DFT results

At the r2SCAN meta-GGA level, KLiBeF4 in P6_3 shows a refractive index for light polarized perpendicular to the c axis of 1.338 and a refractive index for polarisation parallel to the c-axis of 1.342. According to r2SCAN meta-GGA, MgZrO3 in R3c has a refractive index for light polarized perpendicular to the c axis of 2.017 and a refractive index for polarisation parallel to the c-axis of 1.978.